Simulation summary

amorphous HfO₂ with 6.7×10¹⁴ OH/cm², reaction [C8H11O2Si]* + HfCp(NMe2)3 → NMe2* + [C8H11O2Si]Hf(C5H5)(NMe2)2* (HfCp(NMe2)3 = (cyclopentadienyl)tris(dimethylamido)hafnium) at a full inhibitor layer of trimethoxy(phenyl)silane (bound by SiPh(OMe)3 + H* → SiC8H11O2* + CH4O; 2.5 per nm²), surface cell area 1.19 nm², p = 10 Pa / transition-state theory on HSE06-D3(BJ)//r2SCAN+rVV10 (remark: not checked against measurements; from a constrained structure, not a true saddle; one patch of a glass that a learned potential made; with estimated vibrations) / activation energy for reaction out of the adsorbed state from the Arrhenius equation at 250 °C 4.22 eV / log k (base 10, k in s⁻¹) for the surface reaction from the adsorbed state at 250 °C -32.6 / log10 of the reaction probability per impingement at T = 250 °C -44.7
a-SiO₂ in the dried state (surface concentration of free OH: 1.4/nm²) with Si sites that are strained and exposed, methoxo(methyl)bis(methylcyclopentadienyl)hafnium adsorbed, simulation cell cross-section 1.45 nm² / rev-vdW-DF2//r2SCAN+rVV10 (remark: not checked against measurements; one patch of a glass that a learned potential made; the slab has a lower form) / molecular ΔE_ads (negative for binding) -1.83 eV
TiN(100) (clean surface), reaction [C4H9S]* + SiH3(NSi2H6) → NSi2H6* + [C4H9S]SiH3 at a full inhibitor layer of butanethiol (bound by BuSH → C4H9S* + ½ H2; 5.6 per nm²), surface cell area 1.78 nm², p = 10 Pa / transition-state theory on rev-vdW-DF2//r2SCAN+rVV10 (remark: not checked against measurements; from a constrained structure, not a true saddle; the reference layer relaxed to a lower form; with estimated vibrations) / activation energy for reaction out of the adsorbed state from the Arrhenius equation at 250 °C 4.67 eV / log k (base 10, k in s⁻¹) for the surface reaction from the adsorbed state at 250 °C -36.5 / log10 of the reaction probability per impingement at T = 250 °C -50.7